Calculated properties

thermal ALD of NiSi2 on Si-terminated NiSi2(111) from Ni(EtCp)2, then SiH3N(CH3)2 (doses: 10 Pa for 2 s then 100 Pa for 10 s, with 5 s purges) was studied in a mean-field microkinetic model on r2SCAN+rVV10//rev-vdW-DF2 (worse than guessing on published processes) (remark: this model missed its lab check; growth from the precursor alone may be false; the model has no sink for the precursor's carbon, so any that stays limits growth; saturation is unsure, as dense layers rebuild the surface; unlimited, CVD-like growth from an endless supply of gas, with solid C favoured; the amount may depend on the film's assumed reach), where its net Ni growth per cycle (400 °C) equals 95 atoms/nm² and its net Si growth per cycle (400 °C) equals 190 atoms/nm².

An In atom (bonded to 6 O; to 5 O without the defect; 2.85 Å from the defect) at an O vacancy (charge +2; the missing O was bonded to 1 In and 2 Ga; nearest metals In at 2.2 Å, Ga at 2.4 Å, Ga at 2.8 Å, In at 2.9 Å and In at 3.4 Å) in non-crystalline In-Ga oxide of metal composition In:Ga = 1:1 was studied in r²SCAN (remark: such values missed their lab check, which had only other elements; a learned potential made the glass; includes a lasting rearrangement of the glass), where its quadrupole coupling C_Q of ¹¹⁵In equals 292 MHz and its field-gradient asymmetry η equals 0.36.

Within r2SCAN+rVV10, the band of the Mo-O stretch of O bonded to two Al and Mo (mixed with the skeletal bend at Al bonded to six O; one mode per cell) at the reacting site after the step MoF6 → MoF5* + F* on bare α-Al2O3(0001) slab (1.4 nm² cell) (remark: the product may have lower forms) is found to have a mean length of the stretching bonds of 1.810 Å, a Cartesian force constant between the bond's two atoms (along the bond) of 23.1 eV/Å² and a share of the named motion in the band of 52 %.

the second transition state in the aqueous oxidation of the Si-Ge bond of Si(GeH3)(OH)2-GeH3 (a cluster model of SiGe) by HO2⁻ (4 further explicit waters, etchant at 1 mol/L, multistep oxidation; at this point: Ge-O forms, Si-Ge breaks, O-O breaks and H transfer) was studied in ωB97M-V/SMD//B3LYP-D4, where its Si-Ge Wiberg bond order (bond to the leaving group) equals 0.61, its intrinsic atomic orbital charge on the central Si equals 1.32 e and its intrinsic atomic orbital charge on the leaving Ge equals 0.12 e.

a shorted metal/AlN/metal structure ((0001)-oriented wurtzite film, Ru(0001) electrodes) (8 cation planes thick, hcp Ru strained to fit the film, abrupt single-domain model, with 1 N added for each outermost cation at its top interface, polarized toward the top interface) was studied in HSE06 band edges on the r2SCAN+rVV10 line-up (remark: this method missed its lab check), where its electron barrier (interface that the polarization points away from) equals 3.23 eV, its electron barrier (interface that the polarization points toward) equals 3.31 eV, its hole barrier (interface that the polarization points away from) equals 2.44 eV and its hole barrier (interface that the polarization points toward) equals 2.36 eV.

Within optB88-vdW//rev-vdW-DF2, CH3CHCHC on Pt(111) (remark: the same calculation in rev-vdW-DF2 missed its lab check) is found to have a formation energy (against CH4(g) and H2(g)) of 3.10 eV.

gaseous SiMe(OMe)2 (name: dimethoxo(methyl)silicon) was studied in binary-encounter-Bethe (BEB) theory on G0W0 levels//ωB97X-D3(BJ) (remark: not checked against measurements), where its total electron-impact ionization cross section at 50 eV equals 14.9 Å², its total electron-impact ionization cross section at 70 eV equals 15.9 Å², its total electron-impact ionization cross section at 100 eV equals 15.6 Å², its total electron-impact ionization cross section at 200 eV equals 12.5 Å², its total electron-impact ionization cross section at 500 eV equals 7.41 Å² and its total electron-impact ionization cross section at 1000 eV equals 4.51 Å².

Within optB88-vdW//rev-vdW-DF2, the reaction MoCl4* → MoCl3* + Cl* on Si-terminated Mo3Si(110) precovered with 5.9 I per nm² (1.35 nm² cell) (remark: the same calculation in rev-vdW-DF2 missed its lab check on clean surfaces' barriers) is found to have an activation barrier from the adsorbed reactant of 0.88 eV and an energy of the transition state relative to the gas-phase reactant of 0.37 eV.

A Ga atom (bonded to 5 O; 3.52 Å from the defect) at interstitial H (charge -1; as H on metal; nearest metals Zn at 1.7 Å, Ga at 1.7 Å, Ga at 2.6 Å, Ga at 2.6 Å and Ga at 3.3 Å) in non-crystalline Ga-Zn oxide of metal composition Ga:Zn = 5:1 was studied in r²SCAN (remark: such values missed their lab check; a learned potential made the glass; usually not the lowest form at this charge; the sign means little, as η is near 1), where its quadrupole coupling C_Q of ⁷¹Ga equals 5.5 MHz and its field-gradient asymmetry η equals 0.98.

An O atom (bonded to 2 Ga and 2 Zn; 2.92 Å from the defect) at an O vacancy holding two H (charge +2; as one H on metal and a hydroxyl; the missing O was bonded to 3 Ga and 1 Zn; nearest metals Ga at 1.8 Å, Ga at 2.0 Å, Ga at 2.4 Å, Zn at 2.7 Å and Ga at 3.5 Å) in amorphous mixed oxide of indium, gallium and zinc in the atomic proportions 1:4:1 was studied in r²SCAN (remark: such values missed their lab check; a learned potential made the glass), where its quadrupole coupling C_Q of ¹⁷O equals 3.05 MHz and its field-gradient asymmetry η equals 0.82.

Zn diffusion in bulk Mo was studied in GGA-PBEsol (remark: the same calculation in r2SCAN missed its lab check), where its energy of the substitutional Zn above the most stable state of Zn there equals 0.00 eV and its energy of the pair of substitutional Zn and a vacancy on Mo sites above the most stable state of Zn there equals 2.82 eV.

Within r2SCAN+rVV10, the antipolar Pbca phase of Hf0.5Zr0.5O2 with Cr substituted on 12.5% of the cation sites and 3.12% of the O sites vacant for charge compensation (stress-free, one quasi-random Hf14Zr14Cr4O62 cell) (remark: not checked against measurements) is found to have a shortest edge of the pseudocubic cell of 5.008 Å, a middle edge of the pseudocubic cell of 5.030 Å and a longest edge of the pseudocubic cell of 5.191 Å.